First-principles data

Formula & Space group & Method & Remark & Highest optical phonon frequency at Γ [cm-1] \\
\hline
Rb2CoSe2 & Ibam & r2SCAN+rVV10 & without LO-TO splitting & 235 \\
ScGaTe3 & Pnma & r2SCAN+rVV10 & without LO-TO splitting & 259 \\